Calculated properties

- ordered Al0.5In0.5GaO3 [R3]: WC (remark: doubtful: it includes the strain energy of another functional's geometry) ΔE_mix vs. R-3 InGaO3 and R-3 AlGaO3 25.87 meV per atom